Computed values

Crystal; Symmetry; System; Functional; Remark; Result
Rb2Mn(HPO4)(H2PO4)F2; P21; -; r2SCAN+U; the magnetic order is undecided; "largest site-resolved magnetic moment 3.28 μ_B; magnetization 0.21 T; E(lowest non-FM order) − E(FM) 0.0 meV per magnetic atom"
Sc2Fe3Al; P63/mmc; (20-23) surface; DFT (r2SCAN); -; γ_surf 1.93 J/m^2
Fe₅O₁₆P₄; P1̄; -; r2SCAN+U; -; formation energy per atom -2.17 eV per atom
nickel germanide Ni₅Ge; Cmme; (021)-oriented surface; DFT (r2SCAN); -; vacuum work function 4.68 eV
intermetallic Nb₂Co; I4/mcm; -; DFT (r2SCAN); -; bulk modulus B_0 210 GPa
hafnium platinum antimonide Hf₃Pt₄Sb₄; I4̄2m; -; DFT (r2SCAN); -; magnetization M 0.00 μ_B/atom
intermetallic Mg₂Rh₃Bi; P3̄m1; -; DFT (r2SCAN); -; bulk modulus B_0 140 GPa
double perovskite La₂LiNbO₆; -; -; hybrid DFT (HSE06); -; "calculated minimum vertical gap between the valence and conduction bands 5.23 eV; D_calc 6.10 g cm⁻³; signed distance to the hull of all other phases (positive above) 12 meV atom⁻¹"